Simulation summary

formula	symmetry	theory	result
NiIr3	C2/m	r2SCAN	magnetisation 0.22 T; spin polarisation at Fermi level -25 %
KVCl$_2$F	No. 123	r2SCAN+U	hole mass (in the ab plane) 10 m_e; hole mass (along c) 7.5 m_e
La2InSb4	P-4m2	r2SCAN+rVV10	mean Bader basin volume (La) 23.8 Å³; mean Bader basin volume (In) 26.2 Å³; mean Bader basin volume (Sb) 35.3 Å³
KSn2(PO4)3	R-3c	r2SCAN	calculated band gap 4.16 eV
Mg$_2$Pd$_3$Ag$_3$	No. 47	r2SCAN	reflectance (450 nm) 57 %; reflectance (550 nm) 63 %; reflectance (633 nm) 65 %; reflectance (650 nm) 65 %
trigonal BaCeV₂O₈	P3̄m1, No. 164	r2SCAN shifted to the HSE06 gap	refractive index at long wavelengths 1.93; electronic permittivity 3.74; refractive index at 589 nm 2.00; birefringence at long wavelengths 0.082; birefringence at 589 nm 0.080; Abbe number 19
K2LiAsF6	Fm-3m	HSE06	calculated least direct gap 6.30 eV; calculated band gap with spin-orbit coupling 5.85 eV; calculated least direct gap with spin-orbit coupling 6.28 eV
Sr$_2$TiRh$_4$As$_3$	No. 115	r2SCAN	energy of formation -0.88 eV/atom